Compound  Symmetry  Theory  Remark  ω_max(Γ) [1/cm]
rock salt TiN  Fm-3m, No. 225  PBEsol  without LO-TO splitting  534